Compound  Space group  Theory  Result  experiment
orthorhombic Cs2V2HF5  Cmcm  r2SCAN+U  ρ_calc 4.66 g/cm^3; formation energy ΔE_cp relative to the most competing phases 12 meV atom⁻¹  -
cubic WSBr  F-43m  r2SCAN+D4  formation enthalpy -0.71 eV atom⁻¹  -
rhombohedral Ni3Fe3O8  R-3m  r2SCAN+U  net magnetization 0.00 Bohr magnetons per atom  -
Li4HgS3  P4/mmm  r2SCAN  formation enthalpy -1.16 eV atom⁻¹  -
orthorhombic Ni7O8  Pmmm  r2SCAN+U  ρ_calc 6.30 g/cm^3; formation energy ΔE_cp relative to the most competing phases 39 meV atom⁻¹  -
γ-LiBO2  -  PBEsol  ρ_calc 2.89 g/cm^3  LiBO2 (P21/c): density 2.18 g/cm³
orthorhombic Ca2CeYO5  Cmcm  r2SCAN+U  ρ_calc 4.93 g/cm^3; formation energy ΔE_cp relative to the most competing phases 35 meV atom⁻¹  -
Na2CoTe2  Ibam  r2SCAN+rVV10  maximum on-site magnetic moment 2.17 μB; spontaneous magnetization 0.00 T; FM stabilisation energy against the most favourable competing order -428 meV per magnetic atom  -
cubic PdSO4  Im-3m  r2SCAN  formation enthalpy -0.98 eV atom⁻¹  -
monoclinic KI3  C2/m  PBE  volume 59.7 A^3/atom  -
orthorhombic Ag2CuPS4  Pmn21  r2SCAN+rVV10  net magnetization 0.00 Bohr magnetons per atom  -
LiAlTe2  P21/c  r2SCAN+rVV10  formation enthalpy -0.75 eV atom⁻¹  -
orthorhombic TlCuFe2S4  Fmm2  r2SCAN+rVV10  net magnetization 0.00 Bohr magnetons per atom  -
monoclinic PbYCl5  C2/c  r2SCAN+rVV10  formation enthalpy -2.15 eV atom⁻¹  -
orthorhombic CsFeTiO4  Ima2  r2SCAN+U  volume 19.7 A^3/atom  -
trigonal LaCrTeO6  P-31c  r2SCAN+rVV10  maximum on-site magnetic moment 2.39 μB; spontaneous magnetization 0.00 T; FM stabilisation energy against the most favourable competing order -7 meV per magnetic atom  -